Calculated properties

Crystal, Symmetry, Theory, Te-site bond length averaged over the 4 nearest neighbours [Å]
Mg2Te3Zn, "Cc, no. 9", hybrid DFT (HSE06), 2.755
CdMgTe3Zn, "Cm, no. 8", DFT (r2SCAN), 2.764